Ti2Ge3Si (C2221)
functional: r²SCAN
enthalpy of formation: -0.41 eV per atom

Am2PoO2 (I4/mmm)
functional: r²SCAN
enthalpy of formation: -2.64 eV per atom

Ca4PdZn (P4/mmm)
functional: r²SCAN
enthalpy of formation: -0.32 eV per atom

Cr5Mn6Al (Cmmm)
functional: r²SCAN
enthalpy of formation: -0.04 eV per atom

MgRuAs (Pnma)
functional: r²SCAN
enthalpy of formation: -0.46 eV per atom

Ta5Mo (P2/m)
functional: r²SCAN
enthalpy of formation: -0.05 eV per atom

K2SeI6 (I4/m)
functional: r2SCAN+rVV10
enthalpy of formation: -0.75 eV per atom

Na3AsSO3·7H2O (P21)
functional: r²SCAN
enthalpy of formation: -1.22 eV per atom